With HSEsol, we obtain for the strontium calcium telluride SrCaTe2 (P4/mmm) (remark: doubtful: it includes the strain energy of another functional's geometry) a SrTe–CaTe mixing energy (Fm-3m endmembers as reference) of 22.16 meV atom⁻¹.